First-principles data

* K2NaRhF6 (#225), Ir_{Rh} center, substitution level 1/4: RS-DDH calculated widest gap near the Fermi level 6.420 eV, calculated gap between filled and empty levels 6.420 eV
* TaS2 (#166), In_{Ta} center, 25% In doping: r2SCAN+D3(BJ) density of states within about 0.4 eV of the Fermi level 0.341 states/eV per atom
* Sc2PTe2 (#166), atomically thin sheet, layer count 1: r2SCAN+D3(BJ) cleavage energy 0.4 J/m²
* TiAl3 (#139), Nb_{Al} center (site 3 of 5), 8.33% Nb doping: DFT-LDA density of states within about 0.4 eV of the Fermi level 0.442 states/eV per atom
* CrMnFeNi5 (Immm): MEAM (force field) bulk modulus 179 GPa
* Ti2WC2 (#160): r2SCAN+SOC density of states within about 0.4 eV of the Fermi level 0.270 states/eV per atom
* HfMo2Ga2, (100) film, about 10 Å thick (on the ordered crystal's own axes), with In for the outermost Ga: BEEF-vdW work function 4.5 eV
* Mg14ZrAl (#38), Cd_{Mg} center (site 7 of 7), 1.79% Cd doping: r2SCAN meta-GGA density of states within about 0.4 eV of the Fermi level 0.455 states/eV per atom
* (11-20)-oriented InAl3P2Sb2 surface (#156), 4.2 Å slab: HISS+SOC calculated smallest direct gap 2.676 eV
* Sn3Ge2 (#8): PET-MAD-S 1.6 (machine-learned potential) shear modulus (Hill average) 19.70 GPa, Young's modulus (Hill average) 52.89 GPa, Poisson's ratio (Hill average) 0.343
* CaAuBi (F-43m), Lu substituting for Ca, 1 in 8: r2SCAN+D3(BJ)-ATM density of states within about 0.4 eV of the Fermi level 0.217 states/eV per atom
* GaAl6As6Sb (#160), H_{i}× center, 42-site supercell: HSE06 hybrid DFT calculated widest gap near the Fermi level 1.231 eV, calculated gap between filled and empty levels 0.000 eV
* (110)-oriented Ag2Cu3F8 surface (#12), 5.1 Å slab: DFT (PBEsol) largest spin moment on one atom 0.680 μB
* (100)-oriented GeO2 surface (#62), 7.2 Å slab: DFT (PBEsol) calculated band gap 2.1 eV [measured: bulk GeO2 (amorphous): optical gap 5.6 eV (absorption edge, fused glass)]
* Ti5Mn4Fe (P4/mmm), (101) surface, 11.5 Å film: PET-OMat-S (machine-learned potential) surface energy 2.3 J/m²
* RuCoNi2Si8 (#69), Al_{Ni} center, substitution level 1/4: HSE06 hybrid DFT density of states within about 0.4 eV of the Fermi level 0.166 states/eV per atom